Computed values

| Formula | Symmetry | Case | Theory | Remark | E_vac − E_CBM [eV] | expt. |
|---|---|---|---|---|---|---|
| (010) monoclinic InGaSe3 surface | No. 9 | 11.9 Å film | r²SCAN | - | 4.5 | - |
| monoclinic ZrO2 (zirconia) | No. 12 | (010)-oriented surface, 16.3 Å film | r²SCAN | - | 2.4 | ZrO2 (phase not stated): electron affinity = 2.4 eV |
| YScN2 | I41/amd | (110) surface, 9.9 Å film | HSEsol | - | 2.0 | - |
| CsAlSe2 | C2/c | (001) surface, 16.6 Å film | HSEsol | - | 2.3 | - |
| (11-20) trigonal ordered In0.25Al0.75As0.5Sb0.5 surface | No. 156 | 10.6 Å film | HSE03 | - | 3.8 | - |
| (110) tetragonal ordered AlP0.5Sb0.5 surface | No. 122 | 6.2 Å film | HSE06 | - | 4.9 | - |
| (010) monoclinic SrCuBiSe3 surface | No. 11 | 8.2 Å film | HISS+SOC | - | 3.6 | - |
| (100) scandium aluminate perovskite surface | No. 62 | 7.8 Å film | mBEEF | - | 3.2 | - |
| (010) triclinic AuGaTe3 surface | No. 2 | 12.8 Å film | PBEsol | - | 4.6 | - |
| (001) orthorhombic BaZnCl4 surface | No. 60 | 6.8 Å film | HSE12 | - | 2.4 | - |
| (100) orthorhombic ordered In0.5Ga0.5P0.5Sb0.5 surface | No. 25 | 10.5 Å film | SOGGA | - | 4.0 | - |
| orthorhombic SiSe (silicon monoselenide) | No. 36 | sheet, 2 layers | r2SCAN+D3(BJ) | - | 4.1 | - |
| (11-20) trigonal CsSrSbBr6 surface | No. 149 | 11.4 Å film | HSE12 | doubtful: the cells may differ in a second way, such as a distortion that only some of them made, so their differences needn't come from the stated change | 3.6 | - |
| Ag3MnF7 | - | (010) film, about 11 Å thick (on the ordered crystal's own axes), with Na for the outermost Ag | vdW-DF2 | - | 4.8 | - |
| (100) tetragonal SnGe2 surface | No. 119 | 6.3 Å film, hydrogen-capped | HSE12+SOC | doubtful: this k-mesh is coarse for a metal | 3.3 | - |
| orthorhombic GaO (gallium monoxide) | No. 71 | (010)-oriented surface, 9.9 Å film | OFR2 | - | 3.2 | - |